Simulation summary

When monoclinic ReTa4Se10 (Cm) is calculated with r²SCAN-L, the average DOS within approximately ±0.4 eV of the Fermi level is 0.420 states/eV per atom.
We ran BEEF-vdW on trigonal Sn4VS6Se4 (P3m1) and found that its average DOS within approximately ±0.4 eV of the Fermi level is 0.267 states/eV per atom, its spin polarization P close to the Fermi level is 62.35 % and its largest atomic spin magnetic moment is 1.407 μB.
We ran DFT-r2SCAN on rhombohedral Ga2Co4MnV (R-3m) ((0001) in-plane biaxial strain of +1.5%) and found that its average DOS within approximately ±0.4 eV of the Fermi level is 0.592 states/eV per atom, its spin polarization P close to the Fermi level is 22.76 %, its largest atomic spin magnetic moment is 3.373 μB, its E_strained − E_unstrained is 6.601 meV per atom and its mean biaxial stress (tension positive) is 5.785 GPa.
When ZrCrNi4Te6 (Pm) is calculated with rev-vdW-DF2, the average DOS within approximately ±0.4 eV of the Fermi level is 0.757 states/eV per atom, the spin polarization P close to the Fermi level is 9.56 % and the largest atomic spin magnetic moment is 1.976 μB.
We ran DFT-HSE06 on ScFeSb (P63mc) (spins ferromagnetic) and found that its average DOS within approximately ±0.4 eV of the Fermi level is 0.340 states/eV per atom, its spin polarization P close to the Fermi level is -53.23 % and its largest atomic spin magnetic moment is 2.628 μB.
We ran HISS on orthorhombic GaAlCu6Sr4 (Fmm2) (at the lattice parameters of Sr4Au6AlGa) and found that its average DOS within approximately ±0.4 eV of the Fermi level is 0.484 states/eV per atom.
When trigonal TiTa2Hf3N6 (P3m1) is calculated with DFT-PBEsol, the average DOS within approximately ±0.4 eV of the Fermi level is 0.274 states/eV per atom.
When trigonal Al10WTi (P312) ((0001) in-plane biaxial strain of +1.5%) is calculated with DFT-HSE06, the average DOS within approximately ±0.4 eV of the Fermi level is 0.287 states/eV per atom and the spin polarization P close to the Fermi level is -34.83 %.
When orthorhombic AlZr6Mg (Amm2) is calculated with DFT-r2SCAN, the average DOS within approximately ±0.4 eV of the Fermi level is 0.865 states/eV per atom and the ΔE vs. P4/mmm order is -1.617 meV per atom.
We ran DFT (LDA) on cubic InTaF3 (Pm-3m) (remark: doubtful: a missing or small moment may come from starting with too little spin, or none) and found that its average DOS within approximately ±0.4 eV of the Fermi level is 0.972 states/eV per atom.
We ran optPBE-vdW on CoPt7Ge4 (Pm) (+3% biaxial strain in the (001) plane) and found that its average DOS within approximately ±0.4 eV of the Fermi level is 0.410 states/eV per atom.
When tetragonal Au3Pd4Nb (I4/mmm) is calculated with DFT-r2SCAN (remark: doubtful), the average DOS within approximately ±0.4 eV of the Fermi level is 0.515 states/eV per atom.
We ran r²SCAN+rVV10 on monoclinic Au6Si2O7 (C2/m) and found that its average DOS within approximately ±0.4 eV of the Fermi level is 0.111 states/eV per atom.
When trigonal InAu2PdCo (P3m1) is calculated with AM05, the average DOS within approximately ±0.4 eV of the Fermi level is 1.037 states/eV per atom and the largest atomic spin magnetic moment is 1.877 μB.
We ran DFT-PBEsol on monoclinic NbHf2TiO8 (Cm) ([001] axis strained by +2.4%, remaining dimensions unchanged) (remark: doubtful: the average over energy may be far from the value at the Fermi level itself, and can even change the other way) and found that its average DOS within approximately ±0.4 eV of the Fermi level is 0.572 states/eV per atom.
When orthorhombic Ru2FeNb3Ti6 (Cmmm) (under uniaxial strain of -1.5% in the [100] direction) is calculated with r²SCAN+SOC, the average DOS within approximately ±0.4 eV of the Fermi level is 0.793 states/eV per atom.
We ran mBEEF on tetragonal PbNi9Fe2 (P4/mmm) and found that its average DOS within approximately ±0.4 eV of the Fermi level is 0.577 states/eV per atom, its spin polarization P close to the Fermi level is -51.75 % and its largest atomic spin magnetic moment is 3.180 μB.
When tetragonal Pd2TiZrSi2 (P-4m2) (ordered, space group P-4m2, 67% unlike pairs) is calculated with MVS, the average DOS within approximately ±0.4 eV of the Fermi level is 0.770 states/eV per atom.
When orthorhombic Ir3SiO8 (Immm) (at the lattice parameters of Ir3RuO8) is calculated with DFT-PBEsol, the average DOS within approximately ±0.4 eV of the Fermi level is 0.427 states/eV per atom.
When cubic AgNi4Se8 (F-43m) (under uniaxial strain of +2.4% in the [111] direction) is calculated with MS0, the average DOS within approximately ±0.4 eV of the Fermi level is 0.526 states/eV per atom.
We ran OFR2 on tetragonal Co2Pt5Zr (I4/mmm) (non-spin-polarized) and found that its average DOS within approximately ±0.4 eV of the Fermi level is 1.435 states/eV per atom.
When monoclinic Al7Ni2Nb2Ta (Cm) is calculated with DFT-HSE06, the average DOS within approximately ±0.4 eV of the Fermi level is 0.376 states/eV per atom.
We ran DFT-r2SCAN on monoclinic In6Au2Pd (C2/m) (Immm ordering) and found that its average DOS within approximately ±0.4 eV of the Fermi level is 0.331 states/eV per atom.
We ran DFT-r2SCAN on tetragonal Mo3NbTa2 (P4/mmm) and found that its average DOS within approximately ±0.4 eV of the Fermi level is 0.743 states/eV per atom.
We ran DFT-HSE06 on tetragonal Rh2UGe2 (I4/mmm) (under uniaxial strain of +0.8% in the [100] direction) and found that its average DOS within approximately ±0.4 eV of the Fermi level is 0.315 states/eV per atom and its largest atomic spin magnetic moment is 2.358 μB.
We ran DFT-PBEsol on trigonal CuPd2Sc3 (P-3m1) and found that its average DOS within approximately ±0.4 eV of the Fermi level is 0.741 states/eV per atom, its GH is 39.19 GPa, its Hill-averaged Young's modulus is 105.6 GPa, its second-order elastic constant C11 is 173.6 GPa, its second-order elastic constant C12 is 90.01 GPa and its second-order elastic constant C13 is 82.73 GPa.
When orthorhombic Au5Ag5Pt2 (Pmmm) (under uniaxial strain of +2% in the [010] direction) is calculated with DFT (LDA), the average DOS within approximately ±0.4 eV of the Fermi level is 0.390 states/eV per atom.
We ran rVV10 on monoclinic Ta4Se3S5 (Cm) (ordered, space group Cm, 50% unlike pairs) and found that its average DOS within approximately ±0.4 eV of the Fermi level is 0.484 states/eV per atom and its energy per atom referenced to the Cm-ordered phase with 58% unlike pairs is 1.429 meV per atom.
We ran vdW-DF-C09 on orthorhombic Lu8AsPS4 (Amm2) and found that its average DOS within approximately ±0.4 eV of the Fermi level is 0.510 states/eV per atom.
When trigonal Sn2VHfS8 (P3m1) ((0001) in-plane biaxial strain of +1%) is calculated with DFT (LDA), the average DOS within approximately ±0.4 eV of the Fermi level is 0.268 states/eV per atom, the spin polarization P close to the Fermi level is 73.55 % and the largest atomic spin magnetic moment is 1.134 μB.
We ran DFT-r2SCAN on orthorhombic HfNb3O8 (Pmmm) (at the lattice parameters of Nb3VO8) and found that its average DOS within approximately ±0.4 eV of the Fermi level is 0.429 states/eV per atom.
We ran DFT-HSE06 on monoclinic Fe2Y4Cd3 (P2/m) (ferromagnetically ordered) and found that its average DOS within approximately ±0.4 eV of the Fermi level is 0.543 states/eV per atom, its spin polarization P close to the Fermi level is -5.06 % and its largest atomic spin magnetic moment is 2.493 μB.